Computed values

Formula  Space group  Theory  Volume per atom [A^3/atom]
CrGa$_{2}$Ti$_{2}$  P4/mbm  PBEsol  15.0